formula & system & theory & remark & ΔE vs. rutile [meV per formula unit] \\
\hline
α-PbO$_2$-type (TiO$_2$)_16 cell with Be occupying 1 and Sb occupying 2 of the Ti positions & stress-free, lowest-energy arrangement identified & HSE06 on r²SCAN+rVV10 geometries & the same calculation in r2SCAN+rVV10 missed its lab check; the rutile cell is partly reconstructed; the rutile cell can't hold a distortion that may lower it; the α-PbO2-type cell is partly reconstructed; these methods wrongly put other TiO2 phases below rutile; the α-PbO2-type cell's phonons weren't tested & 16.7 \\
α-PbO$_2$-type (TiO$_2$)_16 cell with Be occupying 1 and W occupying 1 of the Ti positions & stress-free, lowest-energy arrangement identified & r²SCAN+rVV10 & this method missed its lab check; the rutile cell is partly reconstructed; the rutile cell can't hold a distortion that may lower it; the α-PbO2-type cell is partly reconstructed; these methods wrongly put other TiO2 phases below rutile; the α-PbO2-type cell's phonons weren't tested & -8.9 \\
α-PbO$_2$-type (TiO$_2$)_12 cell with Zn occupying 2 and Sb occupying 4 of the Ti positions & stress-free, lowest-energy arrangement identified & HSE06 on r²SCAN+rVV10 geometries & the same calculation in r2SCAN+rVV10 missed its lab check; these methods wrongly put other TiO2 phases below rutile; the α-PbO2-type cell's phonons weren't tested & 13.9 \\
lead- and fluorine-doped TiO$_2$ anatase (1 Pb in place of titanium and 2 F in place of oxygen in 16 formula units) & stress-free, lowest-energy arrangement identified & HSE06 on r²SCAN+rVV10 geometries & the same calculation in r2SCAN+rVV10 missed its lab check; the rutile cell can't hold a distortion that may lower it; these methods wrongly put other TiO2 phases below rutile & -170.7 \\
anatase polymorph of TiO$_2$ doped substitutionally with 1 La (for Ti) and interstitially with 1 Li per 16 formula units & stress-free, lowest-energy arrangement identified & PBEsol & the same calculation in r2SCAN+rVV10 missed its lab check; the rutile cell is partly reconstructed; the rutile cell can't hold a distortion that may lower it; these methods wrongly put other TiO2 phases below rutile & -76.1 \\
α-PbO2-type TiO2 with 4 P for Ti and 1 Ti vacancy in 16 formula units & stress-free, lowest-energy arrangement identified & LDA & the same calculation in r2SCAN+rVV10 missed its lab check; the rutile cell can't hold a distortion that may lower it; the α-PbO2-type cell is partly reconstructed; these methods wrongly put other TiO2 phases below rutile; the α-PbO2-type cell's phonons weren't tested & -77.2 \\
anatase-phase TiO$_2$ doped with 3 Ti-site and 1 interstitial B per 12-formula-unit cell & stress-free, lowest-energy arrangement identified & r²SCAN+rVV10 & this method missed its lab check; the rutile cell is partly reconstructed; the rutile cell can't hold a distortion that may lower it; these methods wrongly put other TiO2 phases below rutile & 58.1 \\